{"compound": "Pt4YCaSi4", "space_group": "P4mm", "method": "r2SCAN", "ρ [g/cc]": 9.82, "decomposition energy ΔEd (compound minus competing phases) [meV/atom]": 0, "crystal binding energy relative to isolated atoms [eV per atom]": 5.85, "DOS at the Fermi level [per eV per atom]": 0.41}
{"compound": "rhombohedral P", "measured": "P (yellow (white) phosphorus, I-43m): density 1.82 g/cm³ (293 K)", "method": "vdW-DF3-opt2", "ρ [g/cc]": 3.21, "decomposition energy ΔEd (compound minus competing phases) [meV/atom]": 10, "DOS at the Fermi level [per eV per atom]": 0.15}
{"compound": "Cd2GeSiP4", "space_group": "I-4", "method": "r2SCAN", "ρ [g/cc]": 4.27, "decomposition energy ΔEd (compound minus competing phases) [meV/atom]": 0, "crystal binding energy relative to isolated atoms [eV per atom]": 3.26}
{"compound": "Ta4LaNa3O12F2", "space_group": "R-3m", "method": "r2SCAN", "ρ [g/cc]": 6.73, "decomposition energy ΔEd (compound minus competing phases) [meV/atom]": -20, "crystal binding energy relative to isolated atoms [eV per atom]": 6.60}
{"compound": "orthorhombic antiperovskite Ca3SiO", "space_group": "Pnma", "method": "r2SCAN", "ρ [g/cc]": 2.63, "decomposition energy ΔEd (compound minus competing phases) [meV/atom]": -26, "crystal binding energy relative to isolated atoms [eV per atom]": 4.39}
{"compound": "WGa15Se40", "space_group": "P1", "method": "r2SCAN+rVV10", "ρ [g/cc]": 5.07, "decomposition energy ΔEd (compound minus competing phases) [meV/atom]": 77, "crystal binding energy relative to isolated atoms [eV per atom]": 3.31}
{"compound": "CuSe", "space_group": "Cmcm", "measured": "CuSe (klockmannite (α), P63/mmc): density 5.99 g/cm³", "method": "PBEsol", "ρ [g/cc]": 6.22, "decomposition energy ΔEd (compound minus competing phases) [meV/atom]": 20, "DOS at the Fermi level [per eV per atom]": 0.32}
{"compound": "ZnMg4S5", "space_group": "I-4m2", "method": "r2SCAN", "ρ [g/cc]": 2.43, "decomposition energy ΔEd (compound minus competing phases) [meV/atom]": 33, "crystal binding energy relative to isolated atoms [eV per atom]": 3.81}
{"compound": "CuMg14AlO16", "space_group": "Pmmm", "method": "r2SCAN", "ρ [g/cc]": 3.84, "decomposition energy ΔEd (compound minus competing phases) [meV/atom]": 55, "crystal binding energy relative to isolated atoms [eV per atom]": 5.24}
{"compound": "ZnInAsTe", "space_group": "R3m", "method": "r2SCAN", "ρ [g/cc]": 5.55, "decomposition energy ΔEd (compound minus competing phases) [meV/atom]": 10, "crystal binding energy relative to isolated atoms [eV per atom]": 2.72}
{"compound": "Ca2P2Se6", "space_group": "P2_1/c", "method": "r2SCAN+rVV10", "ρ [g/cc]": 4.14, "decomposition energy ΔEd (compound minus competing phases) [meV/atom]": -94, "crystal binding energy relative to isolated atoms [eV per atom]": 3.84}
{"compound": "Ir2LaB2", "space_group": "Fddd", "method": "r2SCAN+rVV10", "ρ [g/cc]": 11.90, "decomposition energy ΔEd (compound minus competing phases) [meV/atom]": -54, "crystal binding energy relative to isolated atoms [eV per atom]": 7.23, "DOS at the Fermi level [per eV per atom]": 0.40}